First-principles data

Crystal  Case  Functional  Result
SiH3(NMe2) adsorbed on bare Ru(0001)  coverage 0.99 per nm², reacted: split into SiC2H6N (on Ru) and 3 × H (on Ru), 3 Si-H bonds opened  r²SCAN+rVV10  shortest Si_ads–Ru_surf bond distance 2.32 Å; shortest H_ads–Ru_surf bond distance 1.67 Å
SiH3 adsorbed on Ru/Si-terminated CsCl-type RuSi(110)  -  rev-vdW-DF2  smallest bond length between Si of the adsorbate and Ru of the surface 2.41 Å; smallest bond length between H of the adsorbate and Ru of the surface 1.74 Å; longest silicon-hydrogen bond length in the adsorbate 1.72 Å